{"formula": "Al2B2CoMn2 (100) surface", "sg": "Cmmm", "case": "4.3 Å slab", "xc": "HSE06 hybrid DFT", "magnetic moment per atom [μB per atom]": 1.15}